At the r²SCAN level, La₂RuAgIn (#11) shows a distance between the nearest ruthenium and indium atoms of 2.72 Å, a distance between the nearest lanthanum and ruthenium atoms of 2.80 Å and a distance between the nearest silver and indium atoms of 2.90 Å.
At the r²SCAN level, La2Cu3 (Cmcm) shows a lanthanum 5d occupation number per atom of 2.4, a La 5d-band center vs. E_F (occupied states) of -1.92 eV, a lanthanum 4f occupation number per atom of 0.2, a La 4f-band center vs. E_F (occupied states) of -1.70 eV, a copper 3d occupation number per atom of 9.7 and a Cu 3d-band center vs. E_F (occupied states) of -3.21 eV.
According to r²SCAN, LaTi₂Co₂ (#139) has an EFG V_zz (La) of 8.42 ×10²¹ V/m², an EFG asymmetry parameter η at the La site of 0.00, a size of the La NMR quadrupolar coupling C_Q of 41.9 MHz, a highest nuclear quadrupole resonance frequency of lanthanum of 8.99 MHz, an EFG V_zz (Ti) of 5.11 ×10²¹ V/m² and an EFG asymmetry parameter η at the Ti site of 0.00.
At the r²SCAN level, Ti₆GaSb (#38) shows an avg. Bader charge (Ti) of 0.57 e, an avg. Bader charge (Ga) of -1.57 e and an avg. Bader charge (Sb) of -1.85 e.